Computed values

With HSE, we obtain for Pt on Si's site in beta-Si3N4 (space group P63/m) (charge -3, spin 1/2, about C1 symmetry, nucleus: N with 3 Si at 1.72 to 1.77 Å, 4.77 Å from the atom with the most spin) an a_iso(¹⁴N) of 4.88 MHz, a ¹⁴N dipolar HFCC A_dip (A∥ = A_iso + 2A_dip) of 0.65 MHz, a ¹⁴N quadrupole coupling constant e²qQ/h of -2.37 MHz, a nuclear quadrupole coupling asymmetry η of 0.14, an integrated spin magnetization in the atom's Voronoi volume of 0.013 electrons and a s-orbital spin population in the atom's PAW sphere of 0.002 electrons.